First-principles data

Task: estimate the PBEsol + non-self-consistent spin-orbit coupling on rescaled r2SCAN geometries result for a freestanding 0.86-nm-diameter nanowire oriented along the [111] direction of W (space group Im-3m) (10-atom repeat unit, axial transport at 300 K) (remark: not checked against measurements).
Answer: ballistic conductance 10.6 G₀, area-normalized ballistic conductance 1.43 ×10¹⁵ S/m², ballistic conductance per area normalized to the bulk value 1.65 and σ/σ_bulk (same constant τ) 0.921

Task: estimate the scalar-relativistic LDA result for a two-atom system of uncharged Ta and W in free space (lowest-energy state found, with respect to the isolated atoms) (remark: not checked against measurements).
Answer: pair potential V(r) at r = 0.45 Å 7130.5 eV, pair potential V(r) at r = 0.5 Å 5008.9 eV, pair potential V(r) at r = 0.6 Å 2534.3 eV, pair potential V(r) at r = 0.7 Å 1355.1 eV, pair potential V(r) at r = 0.8 Å 758.9 eV and pair potential V(r) at r = 0.9 Å 435.2 eV

Q: What does ωB97X-D3(BJ) give for gaseous SbH2⁻ (singlet, anion of: antimony dihydride)?
A: The zero-point energy EZP is 0.286 eV.

Q: What does r2SCAN+rVV10 give for the reaction Zn* + 2 F* + CF3COOH(g) → Zn vacancy + ZnF(CF3COO)(g) + HF(g) at a top Zn atom (originally bonded to 4 F and 1 O) on fluorinated wurtzite ZnO(10-10) with 11.9 F/nm² (surface unit cell of 1.34 nm²) (remark: this method missed its lab check on which materials etch; the surface is metastable, as it has a lower form)?
A: The total reaction energy per atom removed is 2.63 eV.

Task: estimate the LAK + Boltzmann transport with a constant mean free path result for intermetallic TaIr (space group Pmma) (crystal structure from r²SCAN, cell edges b, c, a in order of increasing length) (remark: not checked against measurements).
Answer: three-axis-averaged transverse orbital Δρ/ρ(0) at Bℓ = 100 T nm (ℓ the mean free path) 2.3 %, three-axis-averaged transverse orbital Δρ/ρ(0) at Bℓ = 1000 T nm (ℓ the mean free path) 40 %, orbital Δρ/ρ (B ∥ I, three-axis average, Bℓ = 100 T nm) 0.41 % and orbital Δρ/ρ (B ∥ I, three-axis average, Bℓ = 1000 T nm) 7.0 %

Q: What does B3LYP-D4/C-PCM give for the second intermediate in the aqueous cleavage of the Ge-H bond of Ge(SiH3)(OH)2-H (a cluster model of SiGe) by OH⁻ (3 further explicit waters, etchant at 1 mol/L, associative path; at this point: with the bond broken and a new group on the center)?
A: The interatomic distance r(Ge-H) for the bond to the departing group is 3.654 angstrom.

Q: What does r2SCAN+rVV10 with HSE06 band edges give for Ru on Mo's site in 2H-MoSe2 (space group P63/mmc)?
A: The zero-phonon line (ZPL) for electron capture at q = +1 is 0.78 eV, the Franck-Condon shift dFC for capture of an electron by a center of charge +1 is 0.14 eV, the average vibrational quantum for electron capture by a centre of charge +1 is 20 meV, the lower bound on the electron–phonon coupling strength (Huang–Rhys S) for electron capture at defect charge +1 is 7.0, the classical electron capture barrier for charge state +1 is 0.71 eV and the photoluminescence linewidth at 300 K for recombination of a conduction-band electron with the defect in charge state +1 is 0.21 eV.

Task: estimate the r2SCAN+rVV10 result for Zn/Mo co-doped zinc-blende AlN (6.25% Zn and 2.08% Mo, as fractions of cation sites) (zero stress, one Al44Zn3MoN48 special quasirandom structure (SQS)).
Answer: ECN(N) 3.9 and average length of bonds to N 1.895 angstrom

Task: estimate the r2SCAN with HSE06 band edges result for F_C in 4H-SiC (at the 2b Wyckoff position with 4 Si nearest neighbours, average distance 1.88 Å).
Answer: upper limit of the stable charge-state range 3 e

Task: estimate the ωB97M-V//r2SCAN+rVV10 result for W(CO)6/H/Si0.5Ge0.5(100)-(2×1) with 1 ML H, i.e. one H per surface dimer atom (molecular adsorbate, areal density 0.82 nm⁻²) (remark: not checked against measurements; one random arrangement of the alloy).
Answer: binding energy to the surface (negative if bound) -0.53 eV

Q: What does PBEsol give for the band of the O-H stretch of hydrogen-bonded OH bonded to two Hf (the lower in wavenumber of 2 such; one mode per cell) at the reacting site before the step (O)2HfCl2* + H2O → (O)2HfCl(OH)* + HCl (earlier: HfCl4 binds at O-H and loses Cl as HCl, then the grafted group loses Cl as HCl to another O-H) on hydroxylated (-111) face of monoclinic-phase HfO2 with singly coordinated OH at 2.3 nm⁻² and bridging OH at 2.3 nm⁻² (1.3 nm² supercell) (remark: not checked against measurements)?
A: The IR intensity per cell with the field normal to the surface is 33 km/mol.

Q: What does r²SCAN give for interfacial N at coincident Mo(001)/TiN(001) (0.79 nm² of interface per solute atom, surface cell ratio 8:9, relative rotation 45°, residual TiN strain -0.7% / -0.7%) (remark: not checked against measurements; an idealized interface, with no sites tried inside the TiN)?
A: The ΔEFS of an interstitial solute, bulk Mo site to TiN fracture surface (negative if bound) is 0.48 eV.

Q: What does r2SCAN+rVV10 give for the band of the Si-Si stretch of SiH2 bonded to two Si (mixed with the motion of the slab's own bonds; Si-Si stretch of SiH2 bonded to Si; one mode per cell) at the reacting site after the step Si2H6(g) → Si2H5* + H* (at the two atoms of one dimer (bare Si and bare Si)) on clean Si0.75Ge0.25(001)-2×1 (2.4 nm² supercell) (remark: the product may have lower forms)?
A: The harmonic vibrational frequency is 460 cm^-1.

Q: What does rev-vdW-DF2 give for an ordered monolayer of the carboxylic acid C19H38O2 (R-COOH → RCOO* + H*, R = octadecyl, H* on a surface anion) on clean anatase TiO2(101) surface (remark: this kind of calculation missed its lab check)?
A: The packing density with the lowest energy per molecule among 2.58, 3.45 and 5.17 is 3.45 molecules/nm².

Q: What does TASK on r2SCAN geometries give for InP (F-43m) with Bi replacing 3.12% of the P atoms (6.1×10²⁰ cm⁻³) (neutral dopants in a periodic supercell, lattice constants fixed at the undoped r2SCAN+rVV10 values, without SOC) (remark: not checked against measurements)?
A: The doping-induced shift of the lowest sublevel of the split valence band edge is -0.593 eV, the spectral weight (SW) of the lowest of the levels split from the top of the valence band is 11 %, the Ev(doped) − Ev(undoped) for the second-lowest sublevel of the split edge is 0.131 eV and the spectral weight w of the second-lowest-lying state split from the VB edge is 88 %.

Task: estimate the r2SCAN+rVV10 on r2SCAN geometries result for an extra Cu atom in amorphous Nb2O5 (charge +1, Fermi level at mid-gap, mean over cells' lowest sites) (remark: not checked against measurements; a learned potential made the glass; the glass settled further in some cells).
Answer: heat of solution relative to bulk Cu -0.31 eV and E_sol vs. isolated Cu atom -4.44 eV

Q: What does r²SCAN give for Cu at the Σ9 (114)[1-10] symmetric tilt grain boundary in bcc Mo (1.19 solute atoms per nm²) (remark: this method missed its lab check)?
A: The minimum segregation energy over all sites, relative to the most stable bulk Mo site (negative if bound) is -1.08 eV.

Task: estimate the PBEsol ΔSCF on r2SCAN+rVV10 geometries result for a Mg atom (bonded to 6 C, and to O and Ir of the surface) of intact adsorbed MgCp2 on Ir(111) with a quarter monolayer of O adsorbed at fcc hollows in a (2×2) pattern (at a coverage of 0.98/nm²) (remark: not checked against measurements; partly dissociated, with a bond stretched by over 18%).
Answer: core-level Mg 2p3/2 binding-energy shift (relative to Mg bonded to 10 C in gaseous MgCp2, after adding the adsorbate-free surface's work function) -0.26 eV

Task: estimate the r2SCAN+rVV10 with HSE06 band edges + a hydrogenic model with r2SCAN's band mass result for Na_Sn in α-SnO (space group P4/nmm) (remark: an unsure finite-size correction; this method missed its lab check).
Answer: (0/1-) charge transition level above the VBM 0.11 eV and (0/1-) charge transition level below the CBM 0.16 eV

Q: What does r2SCAN+rVV10//rev-vdW-DF2 give for *AlClI3 → *AlClI2 + *I on the Al/Ni-terminated NiAl(110) facet (remark: this method puts whole depositions too far uphill; an adsorbate has partly split; a pose with a barely broken bond is lower)?
A: The energy change of the surface reaction, each species adsorbed on its own is 0.02 eV.

Task: estimate the r2SCAN with spin–orbit coupling result for intermetallic LuPtIn (space group P-62m) (r2SCAN lattice parameters and atomic positions).
Answer: ρ₀λ product along a (constant mean free path approximation) 26.0 ×10⁻¹⁶ Ω m², c-axis ρ₀λ figure of merit in the constant-mean-free-path approximation 10.5 ×10⁻¹⁶ Ω m² and ρ×λ figure of merit (constant mean free path, from the isotropic average of the conductivity tensor) 17.4 ×10⁻¹⁶ Ω m²

Task: estimate the transition-state theory on optB88-vdW//r2SCAN+rVV10 result for the reaction Mo(C6H6)2 → Mo(C6H6)* + C6H6 at a full inhibitor layer of acetic acid (bound by AcOH + NH2* → C2H3O2* + NH3; 4.3 per nm²), less one molecule per cell, on amorphous Si3N4 with 4.3 NH2 and 4.3 NH per nm² (1.16 nm² cell, gas at 10 Pa) (remark: not checked against measurements; a structure isn't fully relaxed; its edge-sharing tetrahedra may be unusually reactive; one patch of a glass that a learned potential made; the slab has a lower form; with estimated vibrations).
Answer: log10(r_net / s⁻¹) per site at 150 °C, competing reactions neglected -7.3, log10(r_net / s⁻¹) per site at 250 °C, competing reactions neglected -5.3 and log10(r_net / s⁻¹) per site at 350 °C, competing reactions neglected -4.0

Task: estimate the LDA result for Pca21-phase ZrO2 doped with 6.25% Gd and 3.12% Si (cation-site basis) and containing 1.56% compensating O vacancies (O-site basis) (0 GPa, one Zr29Gd2SiO63 quasirandom supercell, spatially uniform +P to −P switching, tetragonal pathway) (remark: the same calculation in r2SCAN+rVV10 missed its lab check; real films switch at far lower fields).
Answer: ideal coercive field from the steepest point of the switching energy profile, forward 12.5 MV/cm and Ec (intrinsic, max. path slope, backward) 9.8 MV/cm

Task: estimate the rev-vdW-DF2 result for CH3C(CH)NCHC surface species on a CoSi2(111) slab with silicon termination.
Answer: total net Bader charge summed over the adsorbate atoms -2.10 e, adsorbate-induced work function change, one adsorbate per 1.12 nm² -0.94 eV and ω_max of the adsorbate (harmonic) 3056 cm^-1

Q: What does r2SCAN+rVV10 give for a surface O atom (bonded to Zr, and to Zr of the adsorbate; accepting an H bond from O; 0.3 Å above the adsorbate-free surface's top heavy atom) beside the adsorbed product of the step O-H* + Zr(NEtMe)4 → O-Zr(NEtMe)3* + HNEtMe on OH-terminated m-ZrO2(-111) (4.5 bridging OH nm⁻²) (at a coverage of 0.75/nm²) (remark: the product may have lower forms)?
A: The length of the O–Zr bond is 2.06 angstrom, the r(O_surf–Zr_ads) is 1.91 angstrom and the hydrogen-bond distance to the H of the donor O–H group is 2.04 angstrom.

Task: estimate the r2SCAN with semicore states result for an O atom (bonded to 3 In and 2 Zn at 2.14 to 2.36 Å) in amorphous InGaZnO4 generated with a cooling rate of 270 K/ps (quenched, defect-free, sample ID 7) (remark: such values missed their lab check; a learned potential made the glass).
Answer: C_Q (e²qQ/h) of ¹⁷O 1.88 MHz

Task: estimate the HSE06 on r2SCAN geometries result for an O atom (bonded to 4 In; 3.01 Å from the defect) at interstitial H (charge -1; as H on metal; nearest metals In at 1.9 Å, In at 2.2 Å, In at 2.6 Å, In at 3.2 Å and In at 3.3 Å) in amorphous In-Ga-Zn oxide (In:Ga:Zn = 10:1:1) (remark: such values missed their lab check; a learned potential made the glass; usually not the lowest form at this charge; the sign means little, as η is near 1).
Answer: C_Q (e²qQ/h) of ¹⁷O 2.44 MHz

Task: estimate the HSE06 + Boltzmann transport with a constant mean free path result for gallium niobium sulfide (GaNb4S8) (space group F-43m) (r2SCAN lattice parameters and atomic positions) (remark: the same calculation in r2SCAN missed its lab check).
Answer: ordinary Hall effect (OHE) coefficient at 295 K (weak field, negative for electrons) -9.41 ×10⁻¹⁰ m³/C

Task: estimate the HSE06 on r2SCAN geometries result for an O atom (bonded to 2 Ga and 1 Zn; 3.44 Å from the defect) at interstitial H (charge -1; as a hydroxyl; nearest metals Zn at 2.2 Å, Ga at 2.5 Å, Ga at 2.7 Å, In at 2.8 Å and Ga at 3.0 Å) in amorphous In-Ga-Zn-O (In:Ga:Zn = 1:3:2) (remark: such values missed their lab check; a learned potential made the glass; it may ionize in a larger cell; metals trap two of the electrons, and in HSE06 such forms are almost never as stable as charge +1; includes a lasting rearrangement of the glass).
Answer: C_Q (e²qQ/h) of ¹⁷O 4.39 MHz

Task: estimate the scalar-relativistic r2SCAN result for a two-atom system of uncharged Zn and Hg in free space (lowest-energy state found, with respect to the isolated atoms) (remark: not checked against measurements).
Answer: pair potential V(r) at r = 0.8 Å 503.8 eV, pair potential V(r) at r = 0.9 Å 311.7 eV, pair potential V(r) at r = 1 Å 198.0 eV, pair potential V(r) at r = 1.1 Å 127.5 eV, pair potential V(r) at r = 1.2 Å 81.96 eV and pair potential V(r) at r = 1.3 Å 53.02 eV

Q: What does transition-state theory on rev-vdW-DF2//r2SCAN+rVV10 give for the etch step (*Si)(*SiH)2SiH + HBr(g) → (*Si)(*SiH)SiHBr + *SiH2 (HBr breaking the Si-Si chain bond) on H-Si(110) surface with each top Si atom singly terminated (1.25 nm² supercell) (remark: r2SCAN+rVV10 missed its lab check on barriers)?
A: The log10 of the rate of passage through the TS in s⁻¹ per free site from the gas-phase reactant at 1 Torr and 25 °C is -19.3, the log10 of the rate of passage through the TS in s⁻¹ per free site from the gas-phase reactant at 1 Torr and 250 °C is -9.7, the log10 of the rate of passage through the TS in s⁻¹ per free site from the gas-phase reactant at 1 Torr and 600 °C is -4.4, the log10 of the rate constant in s⁻¹ for reaction from the adsorbed state at 25 °C is -12.4 and the log10 of the rate constant in s⁻¹ for reaction from the adsorbed state at 250 °C is -1.8.

Q: What does HSE06 ΔSCF on r2SCAN+rVV10 geometries give for a C atom (in C16H42N4Zr; bonded to 3 H and C; one of 8 alike) of reacted Zr(NEt2)4 (turned into C16H42N4Zr (with H2 from the slab, on O)) on (101)-oriented α-cristobalite SiO2 with a single-silanol surface concentration of 4.9 × 10¹⁴ cm⁻² (at a coverage of 0.61/nm²) (remark: not checked against measurements; other products may be lower)?
A: The core-level C 1s binding-energy shift (relative to C bonded to 3 H and C in gaseous Zr(NEt2)4) is 0.77 eV.